## free-standing (001) slab of monoclinic (P21/c) HfO2 with 6 cation layers, 2×1 cell, bare, doped with 1 Al for Hf and 1 interstitial H per 53 Å² cell, dopants in the second cation layer
r2SCAN+rVV10 results
remark: not checked against measurements; the k-mesh can miss a band edge
ionization energy (IE) on the side nearer the dopant atoms: 7.15 eV
ionisation potential of the surface furthest from the dopants: 7.40 eV
electron affinity (EA) at the face closest to the dopants: 2.96 eV
far-side electron affinity: 3.22 eV
computed Eg (counting any surface states): 4.2 eV